Sn2SiGeN4 (Cm)
functional: GW (G0W0@HSE06)
theoretical band gap: 1.47 eV

ZnTiN2 (Pna21, orthorhombic)
functional: HSE06
theoretical band gap: 3.59 eV